Calculations on Ti$_2$Co$_3$Al (Cmmm, No. 65) with DFT (PBEsol) yield a density of states N(E) averaged over approximately E$_F$ ± 0.2 eV of 0.693 states/eV per atom, a spin polarisation near the Fermi level of 27.57 %, a Voigt–Reuss–Hill shear modulus of 87.21 GPa, a VRH Young's modulus of 225.9 GPa, a largest single-site spin moment (m$_{max}$) of 0.689 μB and a Poisson's ratio (Hill) of 0.295.
Calculations on MoIr3 (P63/mmc) (+2.4% biaxial strain in the (11-20) plane) with PET-MAD-S 1.6 (machine-learned potential) (remark: without LO-TO splitting) yield a highest-frequency Γ mode without LO–TO splitting of 189 cm⁻¹.